Calculated properties

Compound, Case, Method, Remark, Activation barrier (from the adsorbed state) [eV], Transition-state energy (relative to the separated reactants) [eV], Reverse barrier [eV], Overall barrier (largest rise from any state to a later one) [eV]
(101) surface of α-cristobalite SiO₂ with a single-silanol density of 4.9 nm⁻², "etch step (*O)3SiF + PF3(g) → (*O)2SiF2 + *OPF2 (PF3 breaking the Si-O back bond), simulation cell of 1.63 nm²", HSE06-D3(BJ)//r2SCAN+rVV10 with a ωB97M-V cluster correction, r2SCAN+rVV10 missed its lab check on barriers, 2.13, 1.83, 1.31, 2.13